First-principles data

Crystal  Space group  System  Theory  Remark  Magnetic moment [μB per atom]  lab value
Mn4N  Pm-3m, no. 221  -  DFT-HSE06  -  3.07  saturation moment per atom 0.2 μB
VFeCoAg  Pmmm, no. 47  -  DFT-r2SCAN  doubtful: it relaxed to a cell whose proportions differ from the given one's by over 8%  0.38  -
Heusler TiCo2Sn  -  +1.5% isotropic strain within the (110) plane  DFT-PBEsol  -  0.50  unstrained TiCo2Sn (full Heusler, Fm-3m): saturation moment per atom 0.49 μB
NdAs2O4Cl  P4/mmm, no. 123  -  PBEsol+SOC  -  0.35  -